Computed values

formula, space group, functional, lightness in the CIE L*a*b* color space, a* value, yellowness (b*), C* value in CIELAB color space
Zr2Zn2C, R-3m, DFT-r2SCAN, 82, 1, 4, 4
Sr2PdAl6, P-3m1, DFT-r2SCAN, 82, 2, 1, 2